Q: What does r2SCAN+rVV10 give for FeCN3H6S2 in P2_1/c?
A: The volumetric mass density is 1.98 g/cm3, the energy relative to the most stable decomposition products is 9 meV per atom and the E_coh per atom is 4.00 eV/atom.